Simulation summary

| compound | case | method | remark | result |
|---|---|---|---|---|
| isolated system of one neutral lithium atom and one neutral technetium atom | lowest state found, referenced to the free atoms | scalar-relativistic CCSD(T) | not checked against measurements | interaction energy at a separation of 0.8 Å 63.74 eV; interaction energy at a separation of 0.9 Å 39.70 eV; interaction energy at a separation of 1 Å 24.71 eV; interaction energy at a separation of 1.1 Å 15.49 eV; interaction energy at a separation of 1.2 Å 9.923 eV; interaction energy at a separation of 1.3 Å 6.601 eV |
| isolated system of one neutral zirconium atom and one neutral lead atom | lowest state found, referenced to the free atoms | scalar-relativistic ωB97M-V | not checked against measurements | interaction energy at a separation of 0.8 Å 741.3 eV; interaction energy at a separation of 0.9 Å 456.0 eV; interaction energy at a separation of 1 Å 289.4 eV |
| isolated Mg⁰–Mg⁰ atom pair | lowest state found, referenced to the free atoms | scalar-relativistic CCSD(T) | not checked against measurements | interaction energy at a separation of 2.4 Å 1.132 eV; interaction energy at a separation of 2.6 Å 0.616 eV; interaction energy at a separation of 2.8 Å 0.316 eV; interaction energy at a separation of 3 Å 0.148 eV; interaction energy at a separation of 3.25 Å 0.041 eV |
| isolated system of one neutral mercury atom and one neutral lead atom | lowest state found, referenced to the free atoms | scalar-relativistic LDA | not checked against measurements | interaction energy at a separation of 0.45 Å 8428.0 eV; interaction energy at a separation of 0.5 Å 5891.1 eV; interaction energy at a separation of 0.6 Å 3135.1 eV; interaction energy at a separation of 0.7 Å 1790.9 eV; interaction energy at a separation of 0.8 Å 1062.4 eV; interaction energy at a separation of 0.9 Å 651.6 eV |
| isolated system of one neutral zinc atom and one neutral lead atom | lowest state found, referenced to the free atoms | scalar-relativistic LDA | not checked against measurements; lacks spin-orbit coupling, which matters here | interaction energy at a separation of 1.8 Å 4.598 eV; interaction energy at a separation of 2 Å 1.023 eV; interaction energy at a separation of 2.2 Å -0.453 eV; interaction energy at a separation of 2.4 Å -0.979 eV |
| an isolated pair of neutral Al and Tc atoms | lowest electronic state found, relative to the separate atoms | scalar-relativistic r2SCAN | not checked against measurements; r2SCAN's free Tc atom has a configuration that isn't the lowest in CCSD(T) | interaction energy at a separation of 1.5 Å 9.546 eV; interaction energy at a separation of 1.6 Å 5.247 eV; interaction energy at a separation of 1.8 Å 0.428 eV; interaction energy at a separation of 2 Å -1.627 eV; interaction energy at a separation of 2.2 Å -2.305 eV |
| isolated system of one neutral cobalt atom and one neutral cesium atom | lowest state found, referenced to the free atoms | scalar-relativistic r2SCAN | not checked against measurements; r2SCAN's free Co atom has a configuration that isn't the lowest in CCSD(T) | interaction energy at a separation of 1 Å 151.2 eV; interaction energy at a separation of 1.1 Å 93.30 eV; interaction energy at a separation of 1.2 Å 58.38 eV; interaction energy at a separation of 1.3 Å 36.74 eV; interaction energy at a separation of 1.4 Å 23.06 eV; interaction energy at a separation of 1.5 Å 14.32 eV |
| isolated system of one neutral nitrogen atom and one neutral sodium atom | lowest state found, referenced to the free atoms | scalar-relativistic ωB97M-V | not checked against measurements | interaction energy at a separation of 0.07 Å 10038.6 eV; interaction energy at a separation of 0.1 Å 5972.0 eV; interaction energy at a separation of 0.125 Å 4188.9 eV; interaction energy at a separation of 0.15 Å 3082.2 eV; interaction energy at a separation of 0.2 Å 1860.3 eV; interaction energy at a separation of 0.25 Å 1229.3 eV |
| isolated system of one neutral indium atom and one neutral iodine atom | lowest state found, referenced to the free atoms | scalar-relativistic CCSD(T) | not checked against measurements | interaction energy at a separation of 0.8 Å 748.6 eV; interaction energy at a separation of 0.9 Å 478.1 eV; interaction energy at a separation of 1 Å 302.8 eV; interaction energy at a separation of 1.1 Å 193.1 eV; interaction energy at a separation of 1.2 Å 124.9 eV; interaction energy at a separation of 1.3 Å 82.03 eV |
| isolated system of one neutral carbon atom and one neutral rhodium atom | lowest state found, referenced to the free atoms | scalar-relativistic MP2 | not checked against measurements; far from CCSD(T), as second order isn't enough | interaction energy at a separation of 1.3 Å -3.688 eV; interaction energy at a separation of 1.4 Å -6.468 eV |
| isolated system of one neutral technetium atom and one neutral mercury atom | lowest state found, referenced to the free atoms | scalar-relativistic MP2 | not checked against measurements | interaction energy at a separation of 2.6 Å 0.140 eV |
| isolated system of one neutral argon atom and one neutral tungsten atom | lowest state found, referenced to the free atoms | scalar-relativistic Hartree-Fock | not checked against measurements; lacks spin-orbit coupling, which matters here | interaction energy at a separation of 2.8 Å 0.489 eV; interaction energy at a separation of 3 Å 0.317 eV; interaction energy at a separation of 3.25 Å 0.183 eV |
| isolated system of one neutral argon atom and one neutral strontium atom | lowest state found, referenced to the free atoms | scalar-relativistic CCSD(T) | not checked against measurements; less sure, as one determinant describes the pair poorly | interaction energy at a separation of 1.1 Å 98.67 eV |
| isolated system of one neutral germanium atom and one neutral bromine atom | lowest state found, referenced to the free atoms | scalar-relativistic r2SCAN | not checked against measurements | interaction energy at a separation of 1.2 Å 52.42 eV; interaction energy at a separation of 1.3 Å 33.52 eV; interaction energy at a separation of 1.4 Å 20.74 eV; interaction energy at a separation of 1.5 Å 12.09 eV; interaction energy at a separation of 1.6 Å 6.278 eV; interaction energy at a separation of 1.8 Å -0.137 eV |
| isolated system of one neutral lithium atom and one neutral argon atom | lowest state found, referenced to the free atoms | scalar-relativistic LDA | not checked against measurements | interaction energy at a separation of 2 Å 0.339 eV; interaction energy at a separation of 2.2 Å 0.145 eV; interaction energy at a separation of 2.4 Å 0.065 eV; interaction energy at a separation of 2.6 Å 0.027 eV; interaction energy at a separation of 2.8 Å 0.005 eV; interaction energy at a separation of 3 Å -0.010 eV |
| isolated system of one neutral scandium atom and one neutral manganese atom | lowest state found, referenced to the free atoms | scalar-relativistic PBE0 | not checked against measurements | interaction energy at a separation of 0.2 Å 9883.4 eV; interaction energy at a separation of 0.25 Å 6140.8 eV; interaction energy at a separation of 0.3 Å 3954.7 eV; interaction energy at a separation of 0.35 Å 2644.1 eV; interaction energy at a separation of 0.4 Å 1842.3 eV; interaction energy at a separation of 0.45 Å 1335.2 eV |
| an isolated pair of neutral As and Te atoms | lowest electronic state found, relative to the separate atoms | scalar-relativistic Hartree-Fock | not checked against measurements | interaction energy at a separation of 0.3 Å 10222.3 eV; interaction energy at a separation of 0.35 Å 6930.9 eV; interaction energy at a separation of 0.45 Å 3440.0 eV; interaction energy at a separation of 0.5 Å 2484.4 eV; interaction energy at a separation of 0.6 Å 1405.3 eV; interaction energy at a separation of 0.7 Å 846.8 eV |
| an isolated pair of neutral N and Al atoms | lowest electronic state found, relative to the separate atoms | scalar-relativistic Hartree-Fock | not checked against measurements | interaction energy at a separation of 0.7 Å 91.84 eV; interaction energy at a separation of 0.8 Å 60.17 eV; interaction energy at a separation of 0.9 Å 40.22 eV; interaction energy at a separation of 1 Å 26.50 eV; interaction energy at a separation of 1.1 Å 16.01 eV; interaction energy at a separation of 1.2 Å 9.074 eV |
| an isolated pair of neutral Rh and Os atoms | lowest electronic state found, relative to the separate atoms | scalar-relativistic r2SCAN | not checked against measurements; lacks spin-orbit coupling, which matters here | interaction energy at a separation of 1.1 Å 142.9 eV; interaction energy at a separation of 1.2 Å 85.06 eV; interaction energy at a separation of 1.3 Å 49.67 eV; interaction energy at a separation of 1.4 Å 28.07 eV; interaction energy at a separation of 1.5 Å 15.02 eV; interaction energy at a separation of 1.6 Å 7.266 eV |
| isolated Tl⁰–Tl⁰ atom pair | lowest state found, referenced to the free atoms | scalar-relativistic LDA | not checked against measurements; lacks spin-orbit coupling, which matters here | interaction energy at a separation of 1.2 Å 173.1 eV; interaction energy at a separation of 1.3 Å 113.5 eV; interaction energy at a separation of 1.4 Å 73.63 eV; interaction energy at a separation of 1.5 Å 47.54 eV; interaction energy at a separation of 1.6 Å 30.50 eV; interaction energy at a separation of 1.8 Å 11.97 eV |
| isolated system of one neutral ruthenium atom and one neutral platinum atom | lowest state found, referenced to the free atoms | scalar-relativistic CCSD(T) | not checked against measurements; lacks spin-orbit coupling, which matters here | interaction energy at a separation of 1.8 Å 1.822 eV; interaction energy at a separation of 2 Å -2.103 eV |
| isolated system of one neutral boron atom and one neutral titanium atom | lowest state found, referenced to the free atoms | scalar-relativistic PBE0 | not checked against measurements | interaction energy at a separation of 0.1 Å 8160.5 eV; interaction energy at a separation of 0.125 Å 5738.4 eV; interaction energy at a separation of 0.15 Å 4243.1 eV; interaction energy at a separation of 0.2 Å 2522.3 eV; interaction energy at a separation of 0.25 Å 1592.4 eV; interaction energy at a separation of 0.3 Å 1051.3 eV |
| isolated system of one neutral argon atom and one neutral lead atom | lowest state found, referenced to the free atoms | scalar-relativistic Hartree-Fock | not checked against measurements; lacks spin-orbit coupling, which matters here | interaction energy at a separation of 1.6 Å 21.29 eV; interaction energy at a separation of 1.8 Å 10.63 eV; interaction energy at a separation of 2 Å 5.375 eV; interaction energy at a separation of 2.2 Å 2.745 eV; interaction energy at a separation of 2.4 Å 1.408 eV; interaction energy at a separation of 2.6 Å 0.722 eV |
| isolated system of one neutral molybdenum atom and one neutral platinum atom | lowest state found, referenced to the free atoms | scalar-relativistic ωB97M-V | not checked against measurements | interaction energy at a separation of 0.8 Å 682.4 eV; interaction energy at a separation of 0.9 Å 405.4 eV; interaction energy at a separation of 1 Å 244.5 eV |
| an isolated pair of neutral H and Ca atoms | lowest electronic state found, relative to the separate atoms | scalar-relativistic r2SCAN | not checked against measurements | interaction energy at a separation of 0.6 Å 42.14 eV; interaction energy at a separation of 0.7 Å 26.30 eV; interaction energy at a separation of 0.8 Å 16.98 eV; interaction energy at a separation of 0.9 Å 11.12 eV; interaction energy at a separation of 1 Å 7.182 eV; interaction energy at a separation of 1.1 Å 4.385 eV |
| isolated system of one neutral titanium atom and one neutral palladium atom | lowest state found, referenced to the free atoms | scalar-relativistic r2SCAN | not checked against measurements; r2SCAN's free Ti atom has a configuration that isn't the lowest in CCSD(T) | interaction energy at a separation of 0.9 Å 183.4 eV; interaction energy at a separation of 1 Å 111.6 eV; interaction energy at a separation of 1.1 Å 68.36 eV; interaction energy at a separation of 1.2 Å 41.17 eV; interaction energy at a separation of 1.3 Å 24.03 eV; interaction energy at a separation of 1.4 Å 13.23 eV |
| isolated system of one neutral nitrogen atom and one neutral platinum atom | lowest state found, referenced to the free atoms | scalar-relativistic MP2 | not checked against measurements; lacks spin-orbit coupling, which matters here | interaction energy at a separation of 1.4 Å -1.472 eV; interaction energy at a separation of 1.5 Å -3.298 eV |
| an isolated pair of neutral F and W atoms | lowest electronic state found, relative to the separate atoms | scalar-relativistic MP2 | not checked against measurements | interaction energy at a separation of 0.6 Å 520.0 eV; interaction energy at a separation of 0.7 Å 286.2 eV |
| isolated system of one neutral lanthanum atom and one neutral osmium atom | lowest state found, referenced to the free atoms | scalar-relativistic CCSD(T) | not checked against measurements; lacks spin-orbit coupling, which matters here | interaction energy at a separation of 1.1 Å 195.8 eV; interaction energy at a separation of 1.2 Å 119.6 eV; interaction energy at a separation of 1.3 Å 72.14 eV; interaction energy at a separation of 1.4 Å 42.27 eV; interaction energy at a separation of 1.5 Å 23.35 eV; interaction energy at a separation of 1.6 Å 11.42 eV |
| isolated system of one neutral oxygen atom and one neutral krypton atom | lowest state found, referenced to the free atoms | scalar-relativistic MP2 | not checked against measurements | interaction energy at a separation of 2.8 Å 0.050 eV |
| isolated system of one neutral germanium atom and one neutral tin atom | lowest state found, referenced to the free atoms | scalar-relativistic PBE0 | not checked against measurements | interaction energy at a separation of 0.7 Å 764.2 eV; interaction energy at a separation of 0.8 Å 469.1 eV; interaction energy at a separation of 0.9 Å 286.1 eV; interaction energy at a separation of 1 Å 174.7 eV; interaction energy at a separation of 1.1 Å 108.2 eV; interaction energy at a separation of 1.2 Å 68.18 eV |
| isolated system of one neutral calcium atom and one neutral niobium atom | lowest state found, referenced to the free atoms | scalar-relativistic CCSD(T) | not checked against measurements | interaction energy at a separation of 0.4 Å 2763.6 eV; interaction energy at a separation of 0.45 Å 1973.4 eV; interaction energy at a separation of 0.5 Å 1456.3 eV; interaction energy at a separation of 0.6 Å 844.8 eV; interaction energy at a separation of 0.7 Å 515.4 eV; interaction energy at a separation of 0.8 Å 318.2 eV |